Computed values

| Crystal | Symmetry | Case | measured | Functional | Remark | Result |
|---|---|---|---|---|---|---|
| hafnium molybdenum carbide Hf5MoC4 | No. 164 | at 4 GPa | - | PBEsol | - | ΔV/V -2.398 % |
| tungsten rhenium oxide W3ReO12 | No. 229 | - | - | PET-OMAD-S (machine-learned potential) | without LO-TO splitting | ω_max(Γ) 992 1/cm |
| strontium titanium oxide SrTiO3 | No. 160 | - | SrTiO3 (phase not stated): electron mass 5.1 m_e (7.5e+19 carriers per cm³, 4.2 K, density-of-states, all ellipsoids, n-type hydrogen-reduced, magnetic susceptibility) | PBEsol | - | electron effective mass m* 0.61 m0 |
| BiSbSeTe2 | No. 8 | - | - | HSE06@PBE | - | calculated electronic band gap 0.54 eV |
| lanthanum iron aluminum oxide La2FeAlO6 | No. 148 | - | - | r²SCAN+rVV10 | - | density of electronic states g(E) within roughly 0.2 eV on either side of the Fermi level 0.765 states/eV per atom; spin polarisation near the Fermi level -43.81 %; largest single-site spin moment (m_max) 2.281 μB |
| MgAl2 intermetallic | No. 63 | - | - | PBE | - | density of electronic states g(E) within roughly 0.2 eV on either side of the Fermi level 0.415 states/eV per atom |
| tantalum oxide Ta2O5 | No. 65 | -1% biaxial strain in the (100) plane | - | PBE | without LO-TO splitting | ω_max(Γ) 850 1/cm |
| CdMg2ZnS3Se | Cm | -2.4% biaxial strain in the (001) plane | - | PBEsol+D3(BJ) | - | directionally averaged hole effective mass (harmonic mean) 0.469 m0; energy relative to the unstrained structure 4.763 meV atom⁻¹; average in-plane stress (tensile positive) -1.409 GPa |
| LiGaO2 | P4/mmm | +0.8% uniaxial strain along [001] | - | PW91 | - | directionally averaged hole effective mass (harmonic mean) 1.169 m0 |
| Hf3ZrCN3 | No. 25 | -2% biaxial strain in the (001) plane | - | PET-MAD-S 1.6 (machine-learned potential) | - | volume per atom 11.7 Å3/atom |
| SiC | P3m1 | - | SiC (cubic, F-43m): smallest direct gap 6.0 eV (300 K) | LDA | - | calculated smallest direct gap 2.816 eV |
| hafnium zirconium tin sulfide HfZr2SnS8 | No. 12 | -3% biaxial strain in the (001) plane | - | PBE | - | energy relative to the unstrained structure 15.52 meV atom⁻¹; average in-plane stress (tensile positive) -3.410 GPa |
| CuAlO2 | Pna21 | +1% biaxial strain in the (010) plane | - | PBEsol | - | maximum first-shell bond length around aluminum 1.793 Å; out-of-plane strain ε_⊥ for the (010) orientation -1.039 % |
| PbMgSe2 | P3m1 | - | - | HSE06@PBE | - | calculated electronic band gap 1.52 eV |
| ordered Pt3Sb0.5As0.5 | No. 107 | - | - | LDA | doubtful | density of electronic states g(E) within roughly 0.2 eV on either side of the Fermi level 0.387 states/eV per atom |
| hafnium platinum sulfide HfPtS4 | No. 10 | -0.75% biaxial strain in the (100) plane | - | MS2 | - | directionally averaged hole effective mass (harmonic mean) 0.634 m0 |
| ordered MoS0.25Se0.25Te1.5 | No. 6 | +1% uniaxial strain along [010] | - | PBE+D3(BJ) | - | volume per atom 22.7 Å3/atom |
| gallium aluminum antimonide Ga2AlSb3 | No. 119 | -1% biaxial strain in the (001) plane | - | PBEsol | - | energy relative to the unstrained structure 1.594 meV atom⁻¹; average in-plane stress (tensile positive) -0.861 GPa |
| FeCo2NiB2 | Cm | +3.6% shear strain between [010] and [100] | - | PBEsol | - | density of electronic states g(E) within roughly 0.2 eV on either side of the Fermi level 1.039 states/eV per atom; spin polarisation near the Fermi level -45.15 %; largest single-site spin moment (m_max) 1.803 μB; energy relative to the unstrained structure 3.799 meV atom⁻¹; shear stress τ 4.018 GPa |
| HfSnS2Se2 | No. 10 | +1.5% biaxial strain in the (100) plane | - | PBE+D3(BJ) | - | frequency of the lowest Γ-point optical mode (negative values denote imaginary frequencies) 43.79 1/cm |
| ordered Hg0.5Cd0.5Se | No. 156 | at 4 GPa | - | HSE06 | - | calculated electronic band gap 0.34 eV |
| hafnium zirconium aluminum nitride HfZrAlN3 | No. 156 | - | - | MACE-MPA-0 (machine-learned potential) | - | G_VRH 106.4 GPa; Hill-averaged Young's modulus 275.6 GPa; C11 378.5 GPa; C12 164.2 GPa; C13 128.4 GPa; C33 412.6 GPa |
| B20 CoSi | P213 | -1% uniaxial strain along [001] | - | PBEsol | - | calculated electronic band gap 0.00 eV |
| hafnium oxide HfO2 | No. 29 | at 9 GPa | - | r2SCAN | - | enthalpy difference with respect to the cubic fluorite structure -43.82 meV atom⁻¹ |